Simulation summary

Q: What does r2SCAN give for the (118) surface of Fe5CoB2 in I-4m2?
A: The specific surface energy is 2.72 J/m2.

Q: What does r2SCAN give for the (11-1) surface of PtZn4 in Cm?
A: The specific surface energy is 1.14 J/m2.

Task: estimate the r2SCAN result for orthorhombic GeO6Ti2(2 1 0) surface in #60.
Answer: specific surface energy 1.13 J/m2

Task: estimate the r2SCAN result for the (010) surface of GaSe in Pnnm.
Answer: specific surface energy 0.33 J/m2

Task: estimate the r2SCAN result for hexagonal B4IrOs3(40-41) surface in #187.
Answer: specific surface energy 3.11 J/m2

Q: What does r2SCAN give for cubic Ca3MgO(2 1 1) surface in #221?
A: The specific surface energy is 0.72 J/m2.

Q: What does r2SCAN give for the (2 1 0) surface of cubic TlSb (thallium antimonide) in #225?
A: The specific surface energy is 0.19 J/m2.

Task: estimate the r2SCAN result for cubic TcTi2V(1 0 0) surface in #225.
Answer: specific surface energy 2.51 J/m2